At the r2SCAN+rVV10 level, antimony cluster (n = 3) on a graphene support (no chemical reaction with the support) (remark: this method missed its lab check) shows an energy of the heaped or upright form less the flat-lying form of 0.13 eV. At the DFT-PBEsol level, polar orthorhombic (Pca21) HfO2 with In on 12.5% of the cation sites and Nb on 12.5% of the cation sites (stress-free, one quasi-random Hf24In4Nb4O64 cell, single domain, axis 1 the long one and 3 along the polarization as counted from fluorite) (remark: not checked against measurements) shows an elastic constant C11 of 324 GPa, an elastic constant C22 of 372 GPa, an elastic constant C33 of 363 GPa, an elastic constant C23 of 125 GPa, an elastic constant C13 of 95 GPa and an elastic constant C12 of 129 GPa.